Calculated properties

- monoclinic ZrO2 in P21/c, Zn on Zr's site, charge -2, no free-carrier scattering, 1e20 defects/cm³: r²SCAN + T-matrix and Boltzmann transport (remark: this method missed its lab check on dopants that give free carriers; the defect's scattering is probably a little low; the host's anharmonic force constants fit less well than usual) average phonon-defect scattering rate at 1.5 THz due to force-constant changes only 6.9 ns⁻¹, average phonon-defect scattering rate at 2 THz due to force-constant changes only 42 ns⁻¹, average phonon-defect scattering rate at 3 THz due to force-constant changes only 140 ns⁻¹, average phonon-defect scattering rate at 4 THz due to force-constant changes only 120 ns⁻¹, average phonon-defect scattering rate at 6 THz due to force-constant changes only 120 ns⁻¹, average phonon-defect scattering rate at 8 THz due to force-constant changes only 130 ns⁻¹